r²SCAN on r²SCAN+rVV10 geometries run on hydroxylated rutile SnO2(110), with 4.7 terminal OH and 4.7 bridging OH per nm², Cl atom (in ClMoO2; bonded to Mo) of the adsorbed product of the step O-H* + MoO2Cl2 → O-MoO2Cl* + HCl, 0.78 nm⁻² coverage (remark: the product may have lower forms) finished: Cl Bader charge (ground state) = -0.53 e, Cl Bader charge (core-hole state, incl. hole charge) = 0.12 e, increase in the adsorbate's Bader electron population with the core hole (an overestimate of the charge transfer) = 0.22
r²SCAN on r²SCAN+rVV10 geometries run on pristine RuAl(110), Cl atom (in ClGa; bonded to Ga) of reacted GaCl3 (split into ClGa (on Ru) and 2 × Cl (on Al and Ru)), 1.00 nm⁻² coverage (remark: other products may be lower) finished: Cl Bader charge (ground state) = -0.55 e
r²SCAN on r²SCAN+rVV10 geometries run on clean rutile TiO2(110), Cl atom (in Cl3Hf; bonded to Hf) of the adsorbed product of the step HfCl4 → HfCl3* + Cl*, 0.87 nm⁻² coverage (remark: the product may have lower forms) finished: Cl Bader charge (ground state) = -0.59 e, Cl Bader charge (core-hole state, incl. hole charge) = 0.12 e, increase in the adsorbate's Bader electron population with the core hole (an overestimate of the charge transfer) = 0.28
r²SCAN on r²SCAN+rVV10 geometries run on bare W(110), Cl atom (in Cl3Hf; bonded to Hf) of the adsorbed product of the step HfCl4 → HfCl3* + Cl*, coverage 0.88 per nm² (remark: the product may have lower forms; a charge-transfer final state, so the main line may lie higher) finished: Cl Bader charge (core-hole state, incl. hole charge) = 0.03 e, increase in the adsorbate's Bader electron population with the core hole (an overestimate of the charge transfer) = 0.74
r²SCAN on r²SCAN+rVV10 geometries run on clean Rh(111), Cl atom (bonded to Si, and to Rh of the surface; one of 4 alike) of intact adsorbed Si2Cl6, 1.01 nm⁻² coverage (remark: at best metastable, as a reacted form is lower) finished: Cl Bader charge (ground state) = -0.70 e, Cl Bader charge (core-hole state, incl. hole charge) = -0.13 e, increase in the adsorbate's Bader electron population with the core hole (an overestimate of the charge transfer) = 0.64
r²SCAN on r²SCAN+rVV10 geometries run on (101) surface of α-cristobalite SiO2 with a single-silanol density of 4.9 nm⁻², Cl atom (in Cl2HOZr; bonded to Zr; one of 2 alike) of the adsorbed product of the step O-ZrCl3* + H2O → O-ZrCl2(OH)* + HCl (earlier: ZrCl4 binds at O-H and loses Cl as HCl), 0.61 nm⁻² coverage (remark: the product may have lower forms) finished: Cl Bader charge (ground state) = -0.63 e, Cl Bader charge (core-hole state, incl. hole charge) = 0.10 e, increase in the adsorbate's Bader electron population with the core hole (an overestimate of the charge transfer) = 0.15, full span of initial-state Cl 2p3/2 XPS shifts within the set of like atoms (highest − lowest) = 0.24 eV
r²SCAN on r²SCAN+rVV10 geometries run on pristine NiAl(110), Cl atom (bonded to Ni and 2 Al of the surface; one of 2 alike) of reacted Cl2 (split into 2 × Cl (on Al and Ni)), 1.08 nm⁻² coverage (remark: other products may be lower) finished: Cl Bader charge (ground state) = -0.77 e, Cl Bader charge (core-hole state, incl. hole charge) = -0.15 e, increase in the adsorbate's Bader electron population with the core hole (an overestimate of the charge transfer) = 0.41
r²SCAN on r²SCAN+rVV10 geometries run on clean m-HfO2(001), Cl atom (bonded to Hf of the surface) of reacted MoO2Cl2 (split into ClMoO2 (on Hf and O) and Cl (on Hf)), 0.95 nm⁻² coverage (remark: the surface is metastable, as it has a lower form; other products may be lower) finished: Cl Bader charge (ground state) = -0.62 e, Cl Bader charge (core-hole state, incl. hole charge) = 0.09 e, increase in the adsorbate's Bader electron population with the core hole (an overestimate of the charge transfer) = 0.24
r²SCAN on r²SCAN+rVV10 geometries run on bare α-Al2O3 (0001) substrate, Cl atom (bonded to Al of the surface; Cl-surface Al 2.12 Å) of reacted SiH2Cl2 (split into SiH2 (on O) and 2 × Cl (on Al)), 0.73 nm⁻² coverage (remark: other products may be lower) finished: Cl Bader charge (ground state) = -0.80 e, Cl Bader charge (core-hole state, incl. hole charge) = 0.03 e, increase in the adsorbate's Bader electron population with the core hole (an overestimate of the charge transfer) = 0.16
r²SCAN on r²SCAN+rVV10 geometries run on bare, unpassivated amorphous InGaZnO4, Cl atom (bonded to In) of intact adsorbed InCl3, 0.86 nm⁻² coverage (remark: one small patch, and a learned potential made the glass) finished: Cl Bader charge (ground state) = -0.58 e, Cl Bader charge (core-hole state, incl. hole charge) = 0.11 e, increase in the adsorbate's Bader electron population with the core hole (an overestimate of the charge transfer) = 0.20
r²SCAN on r²SCAN+rVV10 geometries run on bare Cu(111), Cl atom (in Al2Cl5; bonded to 2 Al) of reacted Al2Cl6 (split into Al2Cl5 (on Cu) and Cl (on Cu)), coverage 1.14 per nm² (remark: other products may be lower) finished: Cl Bader charge (ground state) = -0.84 e, Cl Bader charge (core-hole state, incl. hole charge) = -0.12 e, increase in the adsorbate's Bader electron population with the core hole (an overestimate of the charge transfer) = 0.87
r²SCAN on r²SCAN+rVV10 geometries run on gaseous thionyl chloride (SOCl2), Cl atom (bonded to S; one of 2 alike), free molecule finished: Cl Bader charge (ground state) = -0.27 e, Cl Bader charge (core-hole state, incl. hole charge) = 0.26 e
r2SCAN meta-GGA run on Mo (Im-3m), Cl migration by the interstitial mechanism, at the highest saddle for diffusion in three dimensions, Cl next to 5 Mo finished: QTAIM atomic charge q(Cl) = -0.98 e, Cl Bader volume = 12.8 Å³
r²SCAN on r²SCAN+rVV10 geometries run on pristine p(2×2)-reconstructed Si(100) with buckled dimers, Cl atom (bonded to S, and to Si of the surface; one of 2 alike) of intact adsorbed SOCl2, 0.85 nm⁻² coverage (remark: at best metastable, as a reacted form is lower; a bond of the surface opens; less sure, as electrons probably drifted into a level that the hole pulls down) finished: Cl Bader charge (core-hole state, incl. hole charge) = -0.01 e, increase in the adsorbate's Bader electron population with the core hole (an overestimate of the charge transfer) = 0.40
r²SCAN on r²SCAN+rVV10 geometries run on pristine TiN(100), Cl atom (bonded to Mo) of intact adsorbed MoCl5, 0.86 nm⁻² coverage (remark: may be in another magnetic state; a charge-transfer final state, so the main line may lie higher) finished: Cl Bader charge (core-hole state, incl. hole charge) = 0.02 e, increase in the adsorbate's Bader electron population with the core hole (an overestimate of the charge transfer) = 0.77
r²SCAN on r²SCAN+rVV10 geometries run on clean m-ZrO2(-111), Cl atom (in Cl4Si2; bonded to Si; Cl-Si 2.03 Å; one of 2 alike) of reacted Si2Cl6 (split into Cl4Si2 (on O and Zr) and 2 × Cl (on Zr)), 0.75 nm⁻² coverage (remark: other products may be lower) finished: Cl Bader charge (ground state) = -0.73 e, Cl Bader charge (core-hole state, incl. hole charge) = 0.03 e, increase in the adsorbate's Bader electron population with the core hole (an overestimate of the charge transfer) = 0.17
r²SCAN on r²SCAN+rVV10 geometries run on (2×2) phase of fcc-site O on Ir(111) at 1/4 ML coverage, Cl atom (in Cl2Si; bonded to Si, and to Ir of the surface) of reacted SiHCl3 (split into Cl2Si (on Ir and O), H (on O) and Cl (on Ir)), 0.98 nm⁻² coverage (remark: other products may be lower) finished: Cl Bader charge (ground state) = -0.61 e, Cl Bader charge (core-hole state, incl. hole charge) = -0.05 e, increase in the adsorbate's Bader electron population with the core hole (an overestimate of the charge transfer) = 0.68
r²SCAN on r²SCAN+rVV10 geometries run on Ru(0001)-(2×2) with 0.25 ML of O in hcp sites, Cl atom (bonded to Zr, and to Ru of the surface; one of 2 alike) of intact adsorbed ZrCl4, 0.99 nm⁻² coverage finished: Cl Bader charge (ground state) = -0.59 e, Cl Bader charge (core-hole state, incl. hole charge) = -0.02 e, increase in the adsorbate's Bader electron population with the core hole (an overestimate of the charge transfer) = 0.56
r²SCAN on r²SCAN+rVV10 geometries run on pristine AlN(10-10), Cl atom (in AlCl2; bonded to Al, and to Al of the surface) of reacted AlCl3 (split into AlCl2 (on Al and N) and Cl (on Al)), 1.08 nm⁻² coverage (remark: other products may be lower) finished: Cl Bader charge (ground state) = -0.83 e, Cl Bader charge (core-hole state, incl. hole charge) = -0.05 e, increase in the adsorbate's Bader electron population with the core hole (an overestimate of the charge transfer) = 0.19
r2SCAN meta-GGA run on added chlorine atom in amorphous MoN, in one cell, at the most stable site, with nearby atoms Mo 2.54, Mo 2.58, Mo 2.58, N 2.91 Å away (remark: a most stable site has a host atom moved to another place, and a lower one may have been missed; a learned potential made the glass) finished: atoms-in-molecules (AIM) net charge on the Cl atom = -0.64 e, partial atomic volume Ω_Cl (rough estimate) = 5.2 Å³, largest displacement of any host atom (here N) = 3.06 angstrom
r²SCAN on r²SCAN+rVV10 geometries run on clean Al(111), Cl atom (bonded to Al) of intact adsorbed AlCl3, 0.91 nm⁻² coverage finished: Cl Bader charge (ground state) = -0.81 e
r²SCAN on r²SCAN+rVV10 geometries run on gaseous aluminium monochloride (AlCl), Cl atom (bonded to Al), free molecule finished: Cl Bader charge (ground state) = -0.83 e, Cl Bader charge (core-hole state, incl. hole charge) = -0.01 e
r²SCAN on r²SCAN+rVV10 geometries run on bare Si0.5Ge0.5(100) in the p(2×2) buckled-dimer reconstruction, Cl atom (bonded to Si of the surface) of reacted SiMe3Cl (split into C3H9Si (on Ge) and Cl (on Si)), 0.82 nm⁻² coverage (remark: one random arrangement of the alloy; other products may be lower) finished: Cl Bader charge (ground state) = -0.77 e, Cl Bader charge (core-hole state, incl. hole charge) = -0.04 e, increase in the adsorbate's Bader electron population with the core hole (an overestimate of the charge transfer) = 0.17
r²SCAN on r²SCAN+rVV10 geometries run on clean (0001) surface of β-Si3N4, Cl atom (bonded to Si of the surface; Cl-surface Si 2.05 Å) of the adsorbed product of the step HfCl3* → HfCl2* + Cl* (earlier: HfCl4 dissociates at its bond to Cl), 0.67 nm⁻² coverage (remark: the surface is metastable, as it has a lower form; the product may have lower forms) finished: Cl Bader charge (ground state) = -0.76 e, Cl Bader charge (core-hole state, incl. hole charge) = 0.02 e, increase in the adsorbate's Bader electron population with the core hole (an overestimate of the charge transfer) = 0.19